Simulation summary

Within ωB97X-D3(BJ), the gas-phase ligand exchange Hf(N(CH3)2)3Cp + BH3 → HfH(N(CH3)2)2Cp + BH2N(CH3)2 is found to have a length of the reacting Hf–N bond in the first reactant of 2.05 Å, a Hf–N Mayer bond order in the first reactant (reacting bond) of 1.04, a Hirshfeld charge of Hf in the first reactant of 0.63 e, a R_B–H (reacting bond in reactant 2) of 1.20 Å, a Mayer bond index for the B-H bond that reacts in the second reactant of 0.98 and a B Hirshfeld charge (reactant 2) of 0.18 e.